DFT results

| formula | space group | theory | volume [Å³ per atom] |
|---|---|---|---|
| Ca₂HfNbSb₄ | P2/m | MACE-MPA-0 (machine-learned potential) | 27.2 |